Calculated properties

We ran HSE06 on a slab cut parallel to the (001) plane of Hf<sub>2</sub>IrPd (thickness: approx. 9 Å, indexing: ordered cell, substitution: Co for outermost Ir) and found that its DOS within ~0.2 eV of E<sub>F</sub> is 0.571 states/eV per atom.
We ran PBEsol on the (11-20) surface of Ir2BiO6 (space group P-31m) (7.9 Å film) (remark: not the ground state) and found that its DOS within ~0.2 eV of E<sub>F</sub> is 0.714 states/eV per atom, its spin polarization P close to the Fermi level is 4.13 % and its largest atomic spin magnetic moment is 0.164 Bohr magnetons.
We ran PBEsol on a (100) film of Zr4N5 (about 11 Å thick, with P for the outermost N) and found that its DOS within ~0.2 eV of E<sub>F</sub> is 0.164 states/eV per atom.
When the (010) surface of GeNi<sub>2</sub>V (space group P2<sub>1</sub>/m) (7.6 Å thick layer) is calculated with r2SCAN, the DOS within ~0.2 eV of E<sub>F</sub> is 0.745 states/eV per atom.
We ran r2SCAN on AgRh<sub>2</sub>Zn<sub>3</sub> (space group P4/mmm) and found that its DOS within ~0.2 eV of E<sub>F</sub> is 0.242 states/eV per atom.
When the (001) surface of ordered WGe<sub>0.5</sub>Si<sub>1.5</sub> (space group P2<sub>1</sub>/m) (7.9 Å thick layer) is calculated with v2-sregTM, the DOS within ~0.2 eV of E<sub>F</sub> is 0.456 states/eV per atom.
When Pt<sub>2</sub>Ta (space group I4/mmm) is calculated with PBEsol, the DOS within ~0.2 eV of E<sub>F</sub> is 0.411 states/eV per atom, the average Fermi velocity is 5.132 10⁵ m/s, the shear modulus (VRH average) is 74.00 GPa, the VRH Young's modulus is 203.9 GPa, the elastic stiffness coefficient c<sub>11</sub> is 321.6 GPa and the elastic stiffness coefficient c<sub>12</sub> is 299.8 GPa.
We ran r2SCAN on the (100) surface of Si<sub>3</sub>TaTi<sub>2</sub> (space group P2/m) (11.2 Å thick layer) (remark: doubtful) and found that its DOS within ~0.2 eV of E<sub>F</sub> is 0.581 states/eV per atom.
When CuPtSb (space group F-43m) is calculated with r²SCAN+SOC, the DOS within ~0.2 eV of E<sub>F</sub> is 0.449 states/eV per atom and the average Fermi velocity is 8.897 10⁵ m/s.
We ran AM05 on the (110) surface of Pt<sub>4</sub>RhTa<sub>5</sub> (space group P4/mmm) (7.9 Å thick layer) and found that its DOS within ~0.2 eV of E<sub>F</sub> is 1.138 states/eV per atom.
When the (110) surface of C<sub>2</sub>Cr<sub>3</sub> (space group Cmcm) (8.0 Å thick layer) is calculated with HSE06, the DOS within ~0.2 eV of E<sub>F</sub> is 0.510 states/eV per atom.
When the (110) surface of quaternary Heusler CoFeSnTi (8.5 Å thick layer) is calculated with SOGGA, the DOS within ~0.2 eV of E<sub>F</sub> is 1.064 states/eV per atom, the spin polarization P close to the Fermi level is -24.55 % and the largest atomic spin magnetic moment is 2.312 Bohr magnetons.
When the (11-20) surface of Fe3CoNi (space group R3m) (3.7 Å film) is calculated with PBEsol (remark: not the ground state), the DOS within ~0.2 eV of E<sub>F</sub> is 1.104 states/eV per atom, the spin polarization P close to the Fermi level is -63.89 % and the largest atomic spin magnetic moment is 2.935 Bohr magnetons.
When CoFeNi<sub>3</sub> (space group Cmcm) is calculated with PBEsol, the DOS within ~0.2 eV of E<sub>F</sub> is 0.938 states/eV per atom, the spin polarization P close to the Fermi level is -65.66 %, the shear modulus (VRH average) is 113.5 GPa, the VRH Young's modulus is 292.2 GPa, the largest atomic spin magnetic moment is 2.713 Bohr magnetons and the Poisson's ratio (Voigt–Reuss–Hill average) is 0.288.
We ran PBEsol on the (100) surface of Ag<sub>2</sub>Au<sub>3</sub>Sn<sub>2</sub> (space group C2/m) (9.9 Å thick layer) (remark: doubtful) and found that its DOS within ~0.2 eV of E<sub>F</sub> is 0.362 states/eV per atom.
When the (100) surface of BCCoLa (space group P4/nmm) (9.3 Å thick layer) is calculated with HSE06 (remark: doubtful: the cells may be in different spin or electronic states, so their differences needn't come from the stated change), the DOS within ~0.2 eV of E<sub>F</sub> is 0.120 states/eV per atom, the spin polarization P close to the Fermi level is 45.42 % and the largest atomic spin magnetic moment is 1.749 Bohr magnetons.
When the (11-20) surface of BaCu2Si (space group P63/mmc) (10.3 Å film) is calculated with r2SCAN (remark: doubtful), the DOS within ~0.2 eV of E<sub>F</sub> is 0.295 states/eV per atom.
We ran SCAN+rVV10 on the (110) surface of PPdRu (space group F-43m) (3.9 Å thick layer) and found that its DOS within ~0.2 eV of E<sub>F</sub> is 1.023 states/eV per atom.
When the (11-20) surface of CaPtGa (space group P-6m2) (6.4 Å film) is calculated with PBEsol, the DOS within ~0.2 eV of E<sub>F</sub> is 0.744 states/eV per atom.
We ran PBEsol on CeSi (space group Pnma) and found that its DOS within ~0.2 eV of E<sub>F</sub> is 3.180 states/eV per atom, its spin polarization P close to the Fermi level is 45.41 % and its largest atomic spin magnetic moment is 0.429 Bohr magnetons.
We ran PBEsol on the (110) surface of Ag<sub>2</sub>In<sub>3</sub>Sn<sub>2</sub> (space group C2/m) (8.4 Å thick layer) (remark: doubtful) and found that its DOS within ~0.2 eV of E<sub>F</sub> is 0.461 states/eV per atom.
We ran r2SCAN on a (10-10) film of CaLa2Te3 (about 12 Å thick ({211} on the underlying cubic axes), with Y for the outermost La) and found that its DOS within ~0.2 eV of E<sub>F</sub> is 0.676 states/eV per atom.
When the (100) surface of Ac<sub>4</sub>Cl<sub>5</sub>Co (space group Immm) (6.0 Å thick layer) is calculated with r²SCAN+rVV10, the DOS within ~0.2 eV of E<sub>F</sub> is 0.156 states/eV per atom.
We ran AM05 on the (11-20) surface of AuCrTe<sub>2</sub> (space group R-3m) (3.9 Å thick layer) and found that its DOS within ~0.2 eV of E<sub>F</sub> is 0.435 states/eV per atom, its spin polarization P close to the Fermi level is 100 % and its largest atomic spin magnetic moment is 3.274 Bohr magnetons.
When the (010) surface of MoTaW<sub>2</sub> (space group Imm2) (11.2 Å thick layer) is calculated with PBEsol, the DOS within ~0.2 eV of E<sub>F</sub> is 0.641 states/eV per atom.
When CoNiTiZn (space group I-4m2) is calculated with r2SCAN, the DOS within ~0.2 eV of E<sub>F</sub> is 0.441 states/eV per atom and the average Fermi velocity is 4.060 10⁵ m/s.
We ran r2SCAN on the (100) surface of RuCo2Ni3Al6 (space group P2/m) (18.1 Å film) and found that its DOS within ~0.2 eV of E<sub>F</sub> is 0.376 states/eV per atom, its spin polarization P close to the Fermi level is 14.13 % and its largest atomic spin magnetic moment is 1.201 Bohr magnetons.
We ran HISS+SOC on a slab cut parallel to the (100) plane of AlAu<sub>6</sub>Pd<sub>2</sub> (thickness: approx. 14 Å, indexing: ordered cell, substitution: Ag for outermost Au) and found that its DOS within ~0.2 eV of E<sub>F</sub> is 0.255 states/eV per atom.
When a 2D sheet of MoS<sub>6</sub>V<sub>2</sub> (space group C2/m) (thickness of 2 layers) is calculated with LDA (remark: doubtful), the DOS within ~0.2 eV of E<sub>F</sub> is 0.404 states/eV per atom.
We ran r2SCAN on the (100) surface of CoSiY (space group P4/nmm) (3.9 Å thick layer) and found that its DOS within ~0.2 eV of E<sub>F</sub> is 0.739 states/eV per atom.
We ran HSE06 on InPt<sub>3</sub> (space group I4/mmm) and found that its DOS within ~0.2 eV of E<sub>F</sub> is 0.559 states/eV per atom and its average Fermi velocity is 5.351 10⁵ m/s.
We ran PBEsol on the (100) surface of Au<sub>2</sub>EuGe<sub>2</sub> (space group I4/mmm) (8.8 Å thick layer) (remark: doubtful) and found that its DOS within ~0.2 eV of E<sub>F</sub> is 1.219 states/eV per atom.